* tetragonal (P42/nmc) HfO2 co-doped with 6.25 at.% Sc and 6.25 at.% V (cation basis), cell and ions relaxed to zero stress, single Hf28Sc2V2O64 SQS cell: r2SCAN+rVV10 (remark: the tetragonal cell is distorted, and is tetragonal only on average) average AIM (Bader) charge of Sc 2.14 e, average AIM (Bader) charge of Hf 2.74 e, average AIM (Bader) charge of V 2.33 e, average AIM (Bader) charge of O -1.34 e
* tetragonal (P42/nmc) Hf0.5Zr0.5O2 co-doped with 12.5 at.% Sc and 6.25 at.% Mo (cation basis), cell and ions relaxed to zero stress, single Hf13Zr13Sc4Mo2O64 SQS cell: r2SCAN+rVV10 average AIM (Bader) charge of Sc 2.14 e, average AIM (Bader) charge of Hf 2.73 e, average AIM (Bader) charge of Zr 2.70 e, average AIM (Bader) charge of Mo 2.84 e, average AIM (Bader) charge of O -1.33 e